| crystal | case | method | remark | Ga–H separation at charge state 0 [Å] | Ga-H stretch harmonic vibrational frequency in the 0 charge state [cm^-1] | anharmonic ν̃(Ga–H) stretch, charge state 0 [cm^-1] | harmonic Ga-D stretch wavenumber at charge state 0 [cm^-1] | anharmonic ν(Ga-D), q = 0 [cm^-1] |
|---|---|---|---|---|---|---|---|---|
| S on As's site with added H near the interface of Al2O3 on As-terminated In0.5Ga0.5As(001) | top interface Al₂O₃/In₀.₅Ga₀.₅As(001) with As termination, no. 1, 4.0 Å on the In₀.₅Ga₀.₅As side | r2SCAN | one site in one model; this method missed its lab check | 1.553 | 1889 | 1809 | 1345 | 1305 |
| O on N's site with added H near the interface of Si3N4 on the polar faces of Al0.25Ga0.75N | within Al₀.₂₅Ga₀.₇₅N at 4.1 Å from interface 1, formed by Si₃N₄ and the metal-polar (0001) surface of Al₀.₂₅Ga₀.₇₅N | r2SCAN | one site in one model; the passivant doesn't stay bonded at the defect; this method missed its lab check | 1.523 | 2189 | 2169 | 1559 | 1549 |
| dangling bond on a Ga atom bonded to three N, with H added, near the interface of Si₃N₄ on the polar orientations of GaN | 0.6 Å inside GaN from interface 1, Si₃N₄/GaN on the (0001) Ga face | r2SCAN | one site in one model; this method missed its lab check | 1.613 | 1653 | 1593 | 1178 | 1146 |